Calculations on C1 N2 Zn1 (I-42d, #122) (6 GPa) with HSE06 yield a ΔV/V of -9.569 %.
With HSE06+D3, we obtain for tetragonal CHN (6 GPa) a ΔV/V of -31.11 %.
With r2SCAN, we obtain for hcp Cd (3 GPa) a ΔV/V of -5.216 %.
Calculations on N9 Sb1 (R-3, #148) (4 GPa) with r2SCAN+D3(BJ) yield a ΔV/V of -12.55 %.